| Compound | Symmetry | System | observed | Method | Result |
|---|---|---|---|---|---|
| Co4P4Se3S | R3 | on the lattice of Rh4P4Se3S | - | HSE06 | calculated band gap 1.63 eV |
| tetragonal Au₅MgSn | #123 | - | - | PBEsol | calculated band gap 0.00 eV |
| trigonal magnesium metaphosphate (MgP₂O₆) | #162 | - | - | r2SCAN | mean electron effective mass 0.46 electron masses |
| triclinic C₁₆H₄F₆P₂Te₂ | #2 | - | - | r2SCAN+D3(BJ) | formation energy -0.27 eV per atom |
| trigonal As₂Co₂Zr | #164 | in the unit cell of ZrCo₂P₂ | - | r2SCAN | mean distance to the nearest neighbour 2.280 Å; mean distance from the As site to its 4 nearest neighbours 2.202 Å |
| orthorhombic indium oxide bromide (InOBr) | #59 | - | - | PBEsol+D3(BJ) | shear modulus (Hill average) 25.46 GPa; Young's modulus (Hill average) 65.05 GPa; Poisson's ratio (Hill average) 0.278 |
| monoclinic CrMg₂N₄Ta | #10 | +1.5% uniaxial deformation along [100] | - | SevenNet-0 (machine-learned potential) | volume 10.5 Å³ per atom |
| orthorhombic Ag₇Al | #69 | - | - | GFN1-xTB (tight binding) | bulk modulus 101 GPa |
| NbAu2 | P6/mmm | +1% biaxial strain in the (0001) plane | - | PBEsol+DMFT | largest lasting moment of a d shell in the paramagnet 0.100 μB; largest instantaneous moment of a d shell 1.774 μB; mass enhancement of the quasiparticles 1.122 |
| cubic Al₂PtRh | #225 | in the unit cell of RhNiAl₂ | - | r2SCAN | mean distance to the nearest neighbour 2.539 Å; mean distance from the Pt site to its 8 nearest neighbours 2.539 Å |
| α-tetrathiafulvalene (C₆H₄S₄) | - | P = 1 GPa | - | CAM-B3LYP | calculated smallest direct gap 5.017 eV |
| Mg2Al | Cmcm | - | - | r2SCAN | density 2.096 g/cm³; mean distance to the nearest neighbour 2.931 Å; lattice constant a 9.196 Å; lattice constant b 5.191 Å; lattice constant c 5.020 Å; shortest distance from Al to another atom 2.931 Å |
| orthorhombic lead metagermanate (PbGeO₃) | #59 | - | - | LMBJ | hole mass (harmonic mean over directions) 1.391 m_e |
| rhombohedral Li₂Lu₂Pd₂SiSn | #160 | - | - | r2SCAN | density 8.822 g/cm³; mean distance to the nearest neighbour 2.731 Å; lattice constant a 4.584 Å; lattice constant c 22.45 Å; mean distance from the Sn site to its 8 nearest neighbours 2.838 Å |
| rhombohedral AsGa₃N₂ | #146 | - | - | PBEsol | formation energy -0.21 eV per atom |
| stannite Cu₂SiTe₄Zn | - | +0.8% isotropic strain within the (001) plane | unstrained Cu2SiTe4Zn (stannite, I-42m): band gap = 1.47 eV (300 K, direct) | HSE06 | calculated smallest direct gap 1.125 eV |